CaSn3Ta4O14 (R-3m)
functional: SCAN
electron band mass: 0.85 m0

LiMg4B3N6 (Im-3m)
functional: PBEsol
electron band mass: 0.29 m0